First-principles data

At the rev-vdW-DF2 level, Al2B4N5P in Cm, no. 8 shows a density of states within about 0.4 eV of the Fermi energy of 0.086 states/eV per atom.
At the GFN1-xTB (tight binding) level, B6N5As in Cm shows a density of states within about 0.4 eV of the Fermi energy of 0.154 states/eV per atom.
According to LDA, TiRu2NbO8 in Cmmm, no. 65 has a density of states within about 0.4 eV of the Fermi energy of 0.591 states/eV per atom, a spin polarization P close to the Fermi level of -14.31 % and a largest local magnetic moment (spin contribution) of 0.562 μB.
At the PBE level, V2Al5 in P4/mbm, no. 127 (+1% biaxial strain in (001), no Poisson relaxation) shows a density of states within about 0.4 eV of the Fermi energy of 0.612 states/eV per atom.
According to LDA, VNb2MoSi8 in P4/mmm, no. 123 has a density of states within about 0.4 eV of the Fermi energy of 0.310 states/eV per atom.
According to LDA+U, LaGa3 in Pm-3m, no. 221 has a density of states within about 0.4 eV of the Fermi energy of 0.495 states/eV per atom, a modulus of rigidity (Hill average) of 37.87 GPa, an aggregate Young's modulus Y (VRH) of 96.89 GPa, a C11 of 125.4 GPa, a C12 of 47.10 GPa and a C44 of 37.04 GPa.
At the PBEsol level, NbAl5 in P-3m1, no. 164 shows a density of states within about 0.4 eV of the Fermi energy of 0.476 states/eV per atom.
At the r2SCAN level, Au2CuSn3 in P63/mcm (+3% biaxial strain in the (0001) plane) shows a density of states within about 0.4 eV of the Fermi energy of 0.350 states/eV per atom.